Simulation summary

a-InGaZnO4, Zn atom (bonded to 5 O; 3.82 Å from the defect) at interstitial H (charge -1; as H on metal; nearest metals In at 1.9 Å, In at 1.9 Å, Ga at 2.8 Å, Ga at 2.8 Å and Zn at 3.2 Å) by r2SCAN (remark: such values missed their lab check; a learned potential made the glass; usually not the lowest form at this charge; includes a lasting rearrangement of the glass) -> C_Q(⁶⁷Zn) 18.5 MHz, electric-field-gradient (EFG) asymmetry η 0.24